First-principles data

formula, symmetry, case, method, remark, result, measured
gaseous Co(CF3)(CO)4, -, name: tetracarbonyl(trifluoromethyl)cobalt, binary-encounter-Bethe (BEB) theory on G0W0 levels//ωB97X-D3(BJ), not checked against measurements, "kiz (Maxwellian, Te = 2 eV) 2.5e-16 m³/s; kiz (Maxwellian, Te = 3 eV) 2.1e-15 m³/s; kiz (Maxwellian, Te = 5 eV) 1.5e-14 m³/s; kiz (Maxwellian, Te = 10 eV) 9.8e-14 m³/s", -
tetragonal (P42/nmc) ZrO2 with Lu on 6.25% of the cation sites and compensating vacancies on 1.56% of the O sites, -, "clamped to the polar phase's (001) plane at 0% biaxial strain, in its own lowest orientation, one quasi-random Zr30Lu2O63 cell", PBEsol, the same calculation in r2SCAN+rVV10 missed its lab check, ΔE vs. polar Pca21 film 14.2 meV per formula unit, -
the gas-phase dissociative ionization e⁻ + MnCp(C2Me2)(CO) → MnCp(C2Me2) + CO⁺ + 2 e⁻, -, C2Me2: 2-butyne, PBE0-D3(BJ)//ωB97X-D3(BJ), not checked against measurements; a ground state's spin is unsure, reaction threshold energy from thermochemistry at 0 K 14.41 eV, -
α-cristobalite SiO2(101) with 4.9 single silanols per nm², -, "band of the antisymmetric C-H stretch of CH3 bonded to N (the higher in wavenumber of 2 such; 9 modes per cell) at the reacting site after the step Zn-O-H* + Hf(NMe2)4 → Zn-O-Hf(NMe2)3* + HNMe2 (earlier: ZnMe2 binds at O-H and loses Me as CH4, then H2O replaces the grafted group's Me with OH, releasing CH4), 1.6 nm² cell", r2SCAN+rVV10, the product may have lower forms, "⟨d⟩ of the stretching bonds 1.097 Å; interatomic force constant along the bond axis, from the Cartesian Hessian 28.7 eV/Å²", -
a-InGaZnO (In:Ga:Zn = 2:1:3), -, "O atom (bonded to 1 In and 3 Zn; 3.44 Å from the defect) at an O vacancy holding one H (charge -1; as H on metal; the missing O was bonded to 2 In and 2 Zn; nearest metals Zn at 1.7 Å, In at 1.8 Å, Zn at 2.0 Å, In at 2.4 Å and In at 3.5 Å)", LAK on r2SCAN geometries, "such values missed their lab check; a learned potential made the glass; it may ionize in a larger cell; metals trap two of the electrons, and in HSE06 such forms are almost never as stable as charge +1", ¹⁷O C_Q -2.49 MHz, -
monoclinic zirconium dioxide, -, "carbon substitutional on oxygen adjacent to a niobium substitutional on zirconium, ground-state structure at each charge state q", r²SCAN, its two charges lie on unlike sites or axes; not checked against measurements, "(+3/-1) transition level above the valence band 1.93 eV; pressure coefficient of the (+3/-1) transition level relative to the valence band maximum 4 meV/GPa; pressure coefficient of the (+3/-1) transition level relative to the conduction band, as depth below the CBM -4 meV/GPa", -
dissociation of adsorbed Ir(cyclo[CCHCHCHCH])(C2H4)2 into Ir(C2H4)2* and cyclo[CCHCHCHCH]* on Ir(211), -, -, harmonic transition-state theory on optB88-vdW//rev-vdW-DF2, "the same calculation in rev-vdW-DF2 missed its lab check on barriers; an adsorbate's ring lies on the surface, and has nearly left its metal; the barrier may be too low, as DFT didn't follow the whole path", decadic logarithm of the forward rate coefficient in s⁻¹ at 200 °C 5.7; decadic logarithm of the forward rate coefficient in s⁻¹ at 300 °C 6.8; decadic logarithm of the forward rate coefficient in s⁻¹ at 400 °C 7.7, -
Pt(111) with adsorbed CH2C(O)CHCO, -, -, r2SCAN+rVV10//rev-vdW-DF2, the same calculation in rev-vdW-DF2 missed its lab check, E_f [CH4(g)/H2O(g)/H2(g) reference] 5.07 eV, -
"indium zinc oxide (amorphous, 1 In per 2 Zn)", -, "O atom (bonded to 1 In and 3 Zn; 2.26 Å from the defect) at an O vacancy (charge +2; the missing O was bonded to 2 In and 2 Zn; nearest metals In at 2.4 Å, Zn at 2.5 Å, Zn at 2.7 Å, In at 2.8 Å and Zn at 2.9 Å)", LAK on r2SCAN geometries, such values missed their lab check; a learned potential made the glass; includes a lasting rearrangement of the glass, ¹⁷O C_Q -1.62 MHz, -
pair of Pt(111) electrodes separated by amorphous Al2O3, -, O atom (bonded to 2 Al at 1.66 to 1.70 Å with an angle of 145°; 4.0 Å into the amorphous Al2O3 from the electrode's outer plane) in a stack, LAK ΔSCF on r2SCAN geometries, atoms' shifts narrowly missed their lab check; one small model of the interface; the shift's zero is unsure by a few tenths of an eV, O 1s peak shift toward higher binding energy from the average position in a-Al2O3 at 3 to 5.5 Å from the metal surface -0.86 eV, -
"BaTiO3 in the perovskite structure with 4 La and 4 Ga substituting for Ba and Ti, respectively, per 8 f.u.", -, "Cc (No. 9), one stress-free SQS cell, pseudocubic setting with a ≤ b ≤ c", PBEsol on r2SCAN+rVV10 geometries, not checked against measurements, mean Born dynamical charge of oxygen in the a direction -2.85 e; mean Born effective charge Z*bb of O -2.85 e; mean cc component of the Born effective charge tensor of O -2.86 e, -
zinc-blende GaP, F-43m, "Cu on Ga's site, net spin 2 μB at charge 0 and 1 μB at charge -1", r²SCAN, this method missed its lab check, (0/-1) acceptor level above the valence band 0.27 eV; (0/-1) acceptor level below the conduction band 1.58 eV, "GaP (F-43m): defect level above the valence band = 0.68 eV (for Cu, acceptor)"
reaction Ni(EtCp)2* → Ni(cyclo[C(CHCH3)CHCHCHCH])(EtCp)* + H* on Al/Ni-terminated NiAl(110), -, -, harmonic transition-state theory on RPBE//rev-vdW-DF2, "an adsorbate's ring lies on the surface, and has nearly left its metal", base-10 logarithm of the per-site reverse rate constant in s⁻¹ at 300 °C and unit coverages 12.5, -
reactant complex (RC) for the ligand-exchange reaction SnH3Cl + BH3 → SnH4 + BH2Cl in the gas phase, -, spin-zero state, ωB97X-D3(BJ), -, ΔS with respect to the free reactants at 298 K and 1 bar -125.4 J/(mol K); length of the additional Sn-B bond between the two reactants 2.40 Å; Mayer bond index of the additional Sn–B bond joining the two reactants 0.36; length of the additional H-B bond between the two reactants 1.24 Å; Mayer bond index of the additional H–B bond joining the two reactants 0.72; sum of Hirshfeld atomic charges Σq over the fragment from reactant 1 0.20 e, -
uncovered (0001) face of cobalt, -, "Cl atom (in Cl3Si; bonded to Si) of the adsorbed product of the step SiCl4 → SiCl3* + Cl*, adsorbed at an areal density of 1.19/nm²", PBEsol ΔSCF on r2SCAN+rVV10 geometries, "its lab check passed, but had no case like this; the product may have lower forms", "EB(Cl 2p3/2) (EF = 0, calibrated to one experimental line) 198.89 eV", -
W(110) with 0.9 F per nm² on its terrace, -, "etch step *WOF2 + *F → WOF3(g) (the W is an adatom, and takes F from the terrace), 1.13 nm² cell", rev-vdW-DF2//r2SCAN+rVV10, not checked against measurements; the open-shell product is less sure, overall reaction energy to the desorbed products 4.43 eV; E_des(product) 4.09 eV; E_des of the product from its lowest-energy adsorbed state found 4.55 eV, -
a-InGaZnO (In:Ga:Zn = 2:1:1), -, "O atom (of a hydroxyl; neighbours Zn at 2.02 Å (which has 4 O), In at 2.11 Å (6 O); H at 0.973 Å; 0.97 Å from the defect) at interstitial H (charge -1; as a hydroxyl; nearest metals Zn at 2.6 Å, Ga at 2.7 Å, In at 2.7 Å, In at 2.7 Å and Zn at 3.1 Å)", HSE06 on r2SCAN geometries, "such values missed their lab check; a learned potential made the glass; it may ionize in a larger cell; metals trap two of the electrons, and in HSE06 such forms are almost never as stable as charge +1; the sign means little, as η is near 1", ¹⁷O C_Q 6.47 MHz; EFG asymmetry parameter η 0.93, -
(001)Si/Si3N4 structure, -, N atom (bonded to 1 H at 1.03 Å and 3 Si at 1.84 to 1.89 Å; 3.4 Å from the defect's centre; 1.4 Å into the amorphous Si3N4 from the interface) at interstitial H (charge +1; 0.4 Å into the amorphous Si3N4 from the interface) in a stack, r2SCAN ΔSCF on HSE06 geometries, atoms' shifts narrowly missed their lab check; one small model of the interface; a bond of the stack has broken, ΔEB(N 1s) referenced to the average line position inside the a-Si3N4 layer without the defect 1.92 eV, -
C-type yttria, -, "germanium substitutional on yttrium adjacent to a germanium substitutional on yttrium, defect charge +2, Y site with CN = 6, host d(Y–O) = 2.25–2.33 Å", r²SCAN, "such values missed their lab check, which had only other elements", "yttrium 3d initial-state core-level shift (CLS) in binding energy with respect to the pristine crystal, for the one atom with the lower value among 2 inequivalent types 3.1 Å from the center of the defect 0.60 eV; initial-state Y 3d core-level binding energy shift relative to the pristine crystal for an atom 3.1 Å from the defect center (higher value of 2 inequivalent site types at that distance) 0.89 eV; initial-state Y 3d BE shift vs. pristine bulk (one atom, 4.7 Å from defect center) 0.30 eV; initial-state Y 3d BE shift vs. pristine bulk (one atom, 5.4 Å from defect center) 0.19 eV", -
"(F_S–V_S) pair, both in one S plane, in free-standing trigonal-prismatic (2H) monolayer WS2", -, -, r2SCAN+rVV10, not checked against measurements, "association energy (neutral defects, positive = bound) 0.22 eV", -
a shorted capacitor of polar (Pca21) Hf0.5Zr0.5O2 (001) between O-ended RuO2(100) electrodes, -, "8 cation planes thick, ordered alloy, rutile RuO2 strained to fit the film, abrupt single-domain model, polarization counted from cubic fluorite, with 1/2 O added for each outermost cation at its top interface", PBEsol on r2SCAN+rVV10 geometries, not checked against measurements, "energy asymmetry between the polar states, E(Pup) − E(P_down) -0.71 J/m²", -
AlI3 adsorbed on Al-terminated Ni2Al3(10-11), -, -, detailed balance with unit sticking on r2SCAN+rVV10//rev-vdW-DF2, "the same calculation in rev-vdW-DF2 missed its lab check on binding energies; some starts fell apart, so it may be short-lived", log10(k_des/s⁻¹) at 200 °C -14.2; log10(k_des/s⁻¹) at 300 °C -8.8; log10(k_des/s⁻¹) at 400 °C -5.0, -
amorphous In-Ga oxide (In:Ga = 3:1), -, "In atom (neighbours O at 2.05, 2.08, 2.12, 2.17 and 2.18 Å; nearest metal In at 3.25 Å; 2.64 Å from the defect) at an O vacancy (charge +2; the missing O was bonded to 4 In; nearest metals In at 2.5 Å, In at 2.6 Å, In at 2.7 Å, In at 2.8 Å and Ga at 2.9 Å)", HSE06 on r2SCAN geometries, "such values missed their lab check, which had only other elements; a learned potential made the glass; the sign means little, as η is near 1", quadrupole coupling constant C_Q of ¹¹⁵In -166 MHz; EFG asymmetry parameter η 0.98, -
"CoSi2(111) (bare, Si-Co-Si termination)", -, "surface Si atom (bonded to 3 Co and 2 Si, and to Cl of the adsorbate; 0.1 Å below the adsorbate-free surface's top heavy atom; one of 2 alike) beside intact adsorbed WOCl4, adsorbed at an areal density of 0.91/nm²", RPBE ΔSCF on r2SCAN+rVV10 geometries, "its lab check passed, but had no case like this; partly dissociated, with a bond stretched by over 18%; at best metastable, as a reacted form is lower", "EB(Si 2p3/2) (EF = 0, calibrated to one experimental line) 99.45 eV; EB(Si 2p3/2) − EB(substrate Si 2p3/2) -0.04 eV", -
"indium gallium oxide (amorphous, 1 In per 1 Ga)", -, "O atom (bonded to 1 In and 2 Ga; 3.18 Å from the defect) at an O vacancy (charge +2; the missing O was bonded to 1 In and 2 Ga; nearest metals Ga at 1.8 Å, Ga at 2.3 Å, In at 2.5 Å, In at 3.1 Å and In at 3.4 Å)", LAK on r2SCAN geometries, such values missed their lab check; a learned potential made the glass, ¹⁷O C_Q -4.31 MHz, -
dimerized silicon (100)-(2×1) with one Si–H bond per dimer atom, -, "reaction Si-H* + SiH(NMe2)3 → Si-NMe2* + SiH2(NMe2)2 (ligand's swap with surface hydrogen), slab area 1.18 nm² per cell", HSE06-D3(BJ)//r2SCAN+rVV10, "its k-points omit Γ, so the gap may be too wide", theoretical pre-reaction bandgap of the thin slab with surface states included 2.12 eV; E_HOMO − E_vac of the slab before the reaction step -5.50 eV; E_LUMO of the slab vs. vacuum (before the step) -3.38 eV; theoretical energy gap of the reacted thin slab including surface states once any gaseous product has left 2.05 eV; top of the slab's occupied states referenced to vacuum after the step once any gaseous product has left -5.17 eV; E_LUMO of the reacted slab vs. vacuum (any gas-phase product removed) -3.12 eV, -
rock salt lead(II) selenide, "Fm-3m, #225", "lithium substitutional on lead, μi = μi(pure element) for every species", rev-vdW-DF2 with HSE06 band edges, not checked against measurements, formation energy with the Fermi level at midgap -0.91 eV; equilibrium charge state for a mid-gap Fermi level -1 e, -
bare Ta(110), -, "O atom (bonded to 3 Ta of the surface; one of 3 alike) of reacted O3 (split into 3 × O (on Ta)), coverage 0.81 per nm²", PBEsol ΔSCF on r2SCAN+rVV10 geometries, other products may be lower, "EB(O 1s) (EF = 0, calibrated to one experimental line) 530.75 eV", -
N on O's site near the interface of amorphous Al2O3 on amorphous InGaZn4O7, -, 2.2 Å into the amorphous InGaZn4O7 from interface 1, HISS, one site in one model; a metastable level in HSE06; the same calculation in HSE06 missed its lab check, "trap energy ET − EV for the +1/0 transition, with respect to the a-InGaZn4O7 valence band 1.14 eV", -
alpha-aluminum oxide, "R-3c, #167", "carbon substitutional on aluminum, μ_tot(q = +2) = 1 μB, μ_tot(q = +1) = 0 μB", HISS, this method missed its lab check, (+2/+1) double donor level above the valence band 1.14 eV; (+2/+1) double donor level below the conduction band 8.31 eV, -
"MoTe2 (2H polytype, P63/mmc) containing 2.6×10²⁰ V atoms per cm³ on 2% of its Mo lattice sites", -, "non-SOC calculation, bulk layered phase, ordered array of charge-neutral dopants, undoped lattice constants from r2SCAN+rVV10", LAK on r2SCAN+rVV10 geometries, not checked against measurements, vanadium character of the conduction band edge 1.4 %; spin splitting at the bottom of the conduction band (E_minority − E_majority) 0.007 eV, -
the aqueous oxidation of the Si-Ge bond of SiH2(OH)-GeH3 (a cluster model of SiGe) by ClO⁻, -, "3 further explicit waters, etchant at 1 mol/L, one-step oxidation", ωB97M-V/SMD//B3LYP-D4, "this method missed its lab check; only the oxidant's O transfer was searched, and its Cl transfer may be much faster; ωB97M-V's barriers for Ge and SiGe are far above those from measured etch rates", Gibbs free energy of activation ΔG‡ at 25 °C for the greatest climb from the reactants or any previously reached minimum 33.8 kJ/mol; common logarithm of the transition-state theory (TST) rate per bond per second in 1 molar etchant at 25 °C 6.9; log10 of the dilute-limit bimolecular TST rate constant per bond in M⁻¹ s⁻¹ at 25 °C 6.9, -